First-principles data

formula, space group, case, experiment, method, remark, result
PtCoSi, "Pnma, no. 62", (210) surface plane, -, r2SCAN, -, work function 4.91 eV
half-Heusler BiNiY, "F4̄3m, no. 216", temperature: 300, -, r2SCAN, -, lattice thermal conductivity along c at 300 K by the Boltzmann equation in r2SCAN 7.40 W/(m K)
IrTaO4, P-421m, -, -, HSE06, -, theoretical band gap 2.70 eV
scandium aluminate perovskite, -, gap: HSE06, -, "the Bethe-Salpeter equation (on r²SCAN's bands, from HSE06's gap)", -, photon energy of the first bright exciton (counted from HSE06's gap) 5.91 eV
Mg2Zr6CN7, Fm-3m, -, -, r2SCAN, -, density 6.19 g/cm³; energy above competing phases -11 meV/atom; cohesive energy 6.62 eV/atom; states at Fermi level 0.14 per eV per atom
ordered Sn₀.₅Ge₀.₅Te, "R3m, no. 160", -, -, "r²SCAN+rVV10 for the defects, against the other code's G0W0 band edges", -, p-type doping limit above G0W0's valence-band top -0.16 eV; n-type doping limit below G0W0's conduction-band bottom 0.26 eV
CdYLa₆, "P4mm, no. 99", -, -, r2SCAN, -, formation energy -0.12 eV per atom
MgPd5S, P4/mmm, -, -, r2SCAN, -, formation energy -0.45 eV per atom
Ca₃GeCl₃, "Pm3̄m, no. 221", -, -, r²SCAN+rVV10, the magnetic order is undecided, net magnetic moment 0.05 μB per atom
YLa₂, "Cmcm, no. 63", -, -, PBEsol, -, density 6.16 g/cm³; energy above competing phases -2 meV/atom; states at Fermi level 1.34 per eV per atom
strontium polonide (SrPo), "P6₃/mmc, no. 194", temperature: 300, -, "Boltzmann equation in PET-MAD, on a structure that the potential relaxed and DFT didn't", -, "mean lattice thermal conductivity at 300 K by the Boltzmann equation in a learned potential 2.69 W/(m K); lattice thermal conductivity in its best direction at 300 K by the Boltzmann equation in a learned potential 2.88 W/(m K); lattice thermal conductivity in its worst direction at 300 K by the Boltzmann equation in a learned potential 2.60 W/(m K); ratio of the best direction's lattice thermal conductivity to the worst's at 300 K by the Boltzmann equation in a learned potential 1.11; mean lattice thermal conductivity with one isotope of each element at 300 K by the Boltzmann equation in a learned potential 2.70 W/(m K); mean width of the phonons, as a share of their frequency, at 300 K by the Boltzmann equation in a learned potential 1.65 %"
magnesium polonide (MgPo), "R3̄m, no. 166", -, -, r2SCAN, -, shear modulus 20 GPa; Young's modulus 52 GPa
NaAgTiSe3, P-31m, -, -, r²SCAN+rVV10, -, density 4.96 g/cm³; energy above competing phases 47 meV/atom; cohesive energy 3.87 eV/atom
Ga₂SrBa₄Li₂P₄H₂S₂, "Pm, no. 6", -, -, r2SCAN, -, volume 24.3 Å³ per atom
K₁₀SnP₄O₁₆, "P1, no. 1", -, -, r²SCAN+rVV10, -, bulk modulus 28 GPa
Zn₄Rb₃As₄I, "P4/mmm, no. 123", -, -, r2SCAN, -, volume 26.9 Å³ per atom
MgCs₂Te₂, "Cmc2₁, no. 36", -, -, r²SCAN+rVV10, -, density 4.14 g/cm³; energy above competing phases 107 meV/atom; cohesive energy 2.86 eV/atom
copper metasilicate (CuSiO₃), "Pnma, no. 62", temperature: 300, -, HSE06, -, share of the heat-carrying phonons' scattering that is by four-phonon collisions at 300 K by the Boltzmann equation in HSE06 8.0 %; free path beyond which half of the heat is carried at 300 K by the Boltzmann equation in HSE06 28.9 nm
Al₂Cu₂Te₃Se, "C2, no. 5", -, -, DD-RSH-CAM with spin-orbit coupling, -, theoretical band gap 2.29 eV
InBaO, "Pmma, no. 51", -, -, PBEsol, -, shear modulus 23 GPa; Young's modulus 60 GPa
MoScBC, "Cmcm, no. 63", (111) surface plane, -, PBEsol, -, surface energy 1.97 J/m²
zircon-type lutetium orthovanadate, -, -, density 6.23 g/cm³ (zircon type), r²SCAN+U, -, density 6.29 g/cm³; energy above competing phases -192 meV/atom
Be₇ZnO₈, "C2, no. 5", -, -, r2SCAN, -, density 3.61 g/cm³; cohesive energy 5.93 eV/atom
Ba2AgF8, Immm, -, -, r2SCAN, -, bulk modulus 48 GPa